| compound | space group | method | result |
|---|---|---|---|
| Na4GaI5 | C2/m | PET-OMat-S (machine-learned potential) | Voigt–Reuss–Hill shear modulus 8.24 GPa; VRH-averaged elastic modulus E 21.04 GPa; Hill-averaged Poisson ratio 0.277; polycrystalline P-wave velocity 2.675 km s⁻¹; polycrystalline shear wave velocity 1.486 km s⁻¹; Debye temperature (elastic) 150.0 K |
| Ti3Mo5 | Im-3m | SevenNet-l3i5 (machine-learned potential) | Voigt–Reuss–Hill shear modulus 37.21 GPa; VRH-averaged elastic modulus E 105.4 GPa; elastic modulus C11 267.0 GPa; elastic modulus C12 182.7 GPa; elastic modulus C44 34.24 GPa; Hill-averaged Poisson ratio 0.417 |